Simulation summary

V_O defect in the interface region of a-Al₂O₃ on a-SiO₂, 0.9 Å into the amorphous SiO2 from interface 1, total charge 0, reaction: Si-Si + H2O → Si-OH + H-Si / r²SCAN + transition-state theory with a kT/h prefactor (remark: one path at one site in one model; an end point may not be fully relaxed; more than one step, with one saddle converged; not checked against measurements) / log₁₀ of the forward reaction rate (s⁻¹) including zero-point energy at 125 °C: -9.7 / log₁₀ of the forward reaction rate (s⁻¹) including zero-point energy at 400 °C: -0.2
near-interface Si dangling bond with three O back-bonds at SiO₂/Si-strained Si₀.₅Ge₀.₅(001), 3.6 Å into the amorphous SiO2 from interface 2, total charge 0, reaction: Si-H + HCl → Si-Cl + H2 / RPBE + transition-state theory with a kT/h prefactor (remark: one path at one site in one model; not checked against measurements) / log₁₀ of the forward reaction rate (s⁻¹) including zero-point energy at 125 °C: -4.6 / log₁₀ of the forward reaction rate (s⁻¹) including zero-point energy at 400 °C: 2.8
dangling bond of Ge3≡Ge• type near the Ge(001)/Al₂O₃ interface, 0.6 Å into the Ge from interface 2, the lower (001) face of Ge against Al2O3, total charge +1, reaction: Ge-H → bare Ge + H in a nearby bond / HSE06 + transition-state theory with a kT/h prefactor (remark: one path at one site in one model; a carrier stays in the bands, so the reacting atoms have another charge; not checked against measurements) / log₁₀ of the forward reaction rate (s⁻¹) including zero-point energy at 125 °C: -11.9 / log₁₀ of the forward reaction rate (s⁻¹) including zero-point energy at 400 °C: -1.5 / log10 of the backward rate constant in s⁻¹, including ZPE correction, at 125 °C: 4.3 / log10 of the backward rate constant in s⁻¹, including ZPE correction, at 400 °C: 8.0
O vacancy near the interface of SiO₂ on the polar faces of 4H-SiC, 3.5 Å into the amorphous SiO2 from interface 1, the Si face, (0001), of 4H-SiC against SiO2, total charge 0, reaction: Si-Si + HF → Si-F + H-Si / HSE06 + transition-state theory with a kT/h prefactor (remark: one path at one site in one model; only one step of a longer route, starting from an intermediate; not checked against measurements) / log₁₀ of the forward reaction rate (s⁻¹) including zero-point energy at 125 °C: 4.0 / log₁₀ of the forward reaction rate (s⁻¹) including zero-point energy at 400 °C: 7.9 / log10 of the backward rate constant in s⁻¹, including ZPE correction, at 125 °C: -28.5 / log10 of the backward rate constant in s⁻¹, including ZPE correction, at 400 °C: -11.3
intact Hf–O bond close to the HfSiO₄/Si(001) interface, 1.4 Å into the amorphous HfSiO4 from interface 1, the upper (001) face of Si against HfSiO4, total charge 0, reaction: Hf-O + H2 → Hf-H + H-O / HISS + transition-state theory with a kT/h prefactor (remark: one path at one site in one model; not checked against measurements) / log₁₀ of the forward reaction rate (s⁻¹) including zero-point energy at 125 °C: -19.8 / log₁₀ of the forward reaction rate (s⁻¹) including zero-point energy at 400 °C: -6.2 / log10 of the backward rate constant in s⁻¹, including ZPE correction, at 125 °C: 10.5 / log10 of the backward rate constant in s⁻¹, including ZPE correction, at 400 °C: 11.7
O vacancy close to the interface of a HfO₂/SiO₂ gate stack on Si₀.₅Ge₀.₅(001) biaxially strained to match Si, 1.1 Å into the amorphous SiO2 from interface 1, the upper (001) face of Si0.5Ge0.5 against SiO2, total charge 0, reaction: Si-Si + H2O → Si-OH + H-Si / HSE06 + transition-state theory with a kT/h prefactor (remark: one path at one site in one model; may include a change elsewhere in the stack; not checked against measurements) / log₁₀ of the forward reaction rate (s⁻¹) including zero-point energy at 125 °C: 7.5 / log₁₀ of the forward reaction rate (s⁻¹) including zero-point energy at 400 °C: 9.9 / log10 of the backward rate constant in s⁻¹, including ZPE correction, at 125 °C: -22.6 / log10 of the backward rate constant in s⁻¹, including ZPE correction, at 400 °C: -7.8
SiO₂ on pseudomorphic Si₀.₇₅Ge₀.₂₅(110) with the in-plane lattice constant of Si, Si dangling bond (backed by three Si, a centre of the Pb family) near the interface, 0.7 Å into the Si0.75Ge0.25 from interface 2, total charge 0, reaction: Si-H + HF → Si-F + H2 / r²SCAN + transition-state theory with a kT/h prefactor (remark: one path at one site in one model; an end point may not be fully relaxed; not checked against measurements) / log₁₀ of the forward reaction rate (s⁻¹) including zero-point energy at 125 °C: -2.2 / log₁₀ of the forward reaction rate (s⁻¹) including zero-point energy at 400 °C: 4.2
a Si dangling bond (backed by three Si) near the interface of HfO2 on Si(001), 0.6 Å into the Si from interface 1, the upper (001) face of Si against HfO2, total charge 0, reaction: Si-H + H′2 → Si-H′ + HH′ / r²SCAN + transition-state theory with a kT/h prefactor (remark: one path at one site in one model; an end point may not be fully relaxed; more than one step, with one saddle converged; the same calculation in HSE06 missed its lab check) / log₁₀ of the forward reaction rate (s⁻¹) including zero-point energy at 125 °C: -13.4 / log₁₀ of the forward reaction rate (s⁻¹) including zero-point energy at 400 °C: -2.4 / log10 of the backward rate constant in s⁻¹, including ZPE correction, at 125 °C: -12.4 / log10 of the backward rate constant in s⁻¹, including ZPE correction, at 400 °C: -1.8
SiO2 on Si(001) (model 3), Si dangling bond (backed by three Si, a centre of the Pb family) near the interface, 0.9 Å into the Si from interface 1, total charge 0, reaction: Si-H + HCl → Si-Cl + H2 / RPBE + transition-state theory with a kT/h prefactor (remark: one path at one site in one model; not checked against measurements) / log₁₀ of the forward reaction rate (s⁻¹) including zero-point energy at 125 °C: 3.5 / log₁₀ of the forward reaction rate (s⁻¹) including zero-point energy at 400 °C: 7.6 / log10 of the backward rate constant in s⁻¹, including ZPE correction, at 125 °C: -6.9 / log10 of the backward rate constant in s⁻¹, including ZPE correction, at 400 °C: 1.4
an O vacancy near the interface of amorphous Hf0.5Zr0.5O2 on amorphous SiO2, 5.4 Å into the amorphous SiO2 from interface 1, total charge 0, reaction: Si-Si + H2 → Si-H + H-Si / r²SCAN+rVV10 + transition-state theory with a kT/h prefactor (remark: one path at one site in one model; not checked against measurements) / log₁₀ of the forward reaction rate (s⁻¹) including zero-point energy at 125 °C: -29.6 / log₁₀ of the forward reaction rate (s⁻¹) including zero-point energy at 400 °C: -12.0
O vacancy near the interface of SiO₂ on the polar faces of Al₀.₂₅Ga₀.₇₅N, 1.1 Å into the amorphous SiO2 from interface 2, the N face, (000-1), of Al0.25Ga0.75N against SiO2, total charge 0, reaction: Si-Si + H2 → Si-H + H-Si / r²SCAN + transition-state theory with a kT/h prefactor (remark: one path at one site in one model; not checked against measurements) / log₁₀ of the forward reaction rate (s⁻¹) including zero-point energy at 125 °C: -18.3 / log₁₀ of the forward reaction rate (s⁻¹) including zero-point energy at 400 °C: -5.3 / log10 of the backward rate constant in s⁻¹, including ZPE correction, at 125 °C: -8.0 / log10 of the backward rate constant in s⁻¹, including ZPE correction, at 400 °C: 0.8
a Si dangling bond (backed by two Si and one O) near the interface of Al2O3 on Si(001), 0.6 Å into the Si from interface 1, the upper (001) face of Si against Al2O3, total charge 0, reaction: among the atoms of Si-H + HCl, a step that breaks Si-H and O-H and forms Si-Cl, Al-O and H-H / RPBE + transition-state theory with a kT/h prefactor (remark: one path at one site in one model; a more direct path may be much lower; not checked against measurements) / log₁₀ of the forward reaction rate (s⁻¹) including zero-point energy at 125 °C: 3.0 / log₁₀ of the forward reaction rate (s⁻¹) including zero-point energy at 400 °C: 7.3
gallium dangling bond back-bonded to three arsenic atoms near the interface of Al₂O₃ with the (110) surface of In₀.₅Ga₀.₅As, 1.2 Å into the In0.5Ga0.5As from interface 1, the upper (110) face of In0.5Ga0.5As against Al2O3, total charge 0, reaction: Ga-H → bare Ga + H in a nearby bond / HSE06 + transition-state theory with a kT/h prefactor (remark: one path at one site in one model; the bonds that change differ from those named; an end point may not be fully relaxed; not checked against measurements) / log₁₀ of the forward reaction rate (s⁻¹) including zero-point energy at 125 °C: -5.9 / log₁₀ of the forward reaction rate (s⁻¹) including zero-point energy at 400 °C: 2.0 / log10 of the backward rate constant in s⁻¹, including ZPE correction, at 125 °C: 7.6 / log10 of the backward rate constant in s⁻¹, including ZPE correction, at 400 °C: 10.0
intact Si-N bond near the Si₄O₅N₂/Si interface on the (001) face, 0.9 Å into the Si from interface 1, total charge 0, reaction: Si-N + H2O → Si-OH + H-N / HISS + transition-state theory with a kT/h prefactor (remark: one path at one site in one model; the bonds that change differ from those named; not checked against measurements) / log₁₀ of the forward reaction rate (s⁻¹) including zero-point energy at 125 °C: -37.3 / log₁₀ of the forward reaction rate (s⁻¹) including zero-point energy at 400 °C: -16.5 / log10 of the backward rate constant in s⁻¹, including ZPE correction, at 125 °C: -19.1 / log10 of the backward rate constant in s⁻¹, including ZPE correction, at 400 °C: -5.8
O vacancy near the interface of amorphous Al₂O₃ on one-layer MoS₂, 2.1 Å into the amorphous Al2O3 from interface 1, total charge +1, reaction: H in the O vacancy → the vacancy + H on a nearby anion / HSE06+D3(BJ) + transition-state theory with a kT/h prefactor (remark: one path at one site in one model; an end point may not be fully relaxed; may include a change elsewhere in the stack; not checked against measurements) / log₁₀ of the forward reaction rate (s⁻¹) including zero-point energy at 125 °C: -15.9 / log₁₀ of the forward reaction rate (s⁻¹) including zero-point energy at 400 °C: -3.9 / log10 of the backward rate constant in s⁻¹, including ZPE correction, at 125 °C: -4.7 / log10 of the backward rate constant in s⁻¹, including ZPE correction, at 400 °C: 2.7